Computed values

formula	symmetry	case	theory	remark	critical defect concentration for a 10% drop in κL at room temperature [per cm³]	critical defect concentration for a 50% drop in κL at room temperature [per cm³]
ZnSe	-	P_Zn, q = +1, without phonon-carrier scattering	PBEsol (partly with r2SCAN force constants) + T-matrix and Boltzmann transport	the same calculation in r2SCAN missed its lab check on dopants that give free carriers; the defect's scattering is probably a little low; from a small supercell, whose images affect the defect strongly	3.1e+18	8.7e+19
β-SiC	-	Mg_C, spin-1/2 defect with net charge +1, off-site Mg in a vacancy-interstitial-type geometry, free-carrier scattering omitted	HSE06 (partly with r2SCAN force constants) + T-matrix and Boltzmann transport	the same calculation in r2SCAN missed its lab check on dopants that give free carriers; the defect's scattering is probably a little low; leaves out scattering by the defect's spin or reorientation; may not be converged in the phonon mesh; rough, as its electronic state depends on the k-points	1.3e+18	2.4e+19
c-BN	-	W_i, neutral charge state	HSE06 (partly with r2SCAN force constants) + T-matrix and Boltzmann transport	the same calculation in r2SCAN missed its lab check; from a small supercell, whose images affect the defect strongly	8.2e+17	1.3e+19
alpha-Ga2O3	R-3c	As_O, q = +5, As relaxed off-site to a vacancy–interstitial-like geometry, no electron–phonon scattering, isotropic average	r2SCAN + T-matrix and Boltzmann transport	this method missed its lab check on dopants that give free carriers; the defect's scattering is probably a little low; rough, as a distortion around the defect is nearly unstable	8.7e+18	1.3e+20
GaInZnO4	R3m	Ce_Ga, ordered host, defect charge +1, carrier scattering of phonons omitted, direction-averaged	r2SCAN + T-matrix and Boltzmann transport	this method missed its lab check on dopants that give free carriers; the defect's scattering is probably a little low; the real, disordered material conducts heat much less well	3e+19	7.6e+20
InN	-	C_In, charge state +1, off-center C, phonon-carrier scattering neglected, directionally averaged	PBEsol (partly with r2SCAN force constants) + T-matrix and Boltzmann transport	the same calculation in r2SCAN missed its lab check on dopants that give free carriers; the defect's scattering is probably a little low; from a small supercell, whose images affect the defect strongly; the host's gap nearly or wholly closes in this functional	1.3e+18	1.8e+19